| formula | symmetry | theory | lattice thermal conductivity in its best direction at 300 K by the Boltzmann equation in r2SCAN [W/(m K)] | free path beyond which half of the heat is carried at 300 K by the Boltzmann equation in r2SCAN [nm] | mean lattice thermal conductivity with one isotope of each element at 300 K by the Boltzmann equation in r2SCAN [W/(m K)] | share of the heat-carrying phonons' scattering that is by four-phonon collisions at 300 K by the Boltzmann equation in r2SCAN [%] |
|---|---|---|---|---|---|---|
| LuScB2O6 | R-3 | r2SCAN | 9.94 | 73.4 | 9.52 | 4 |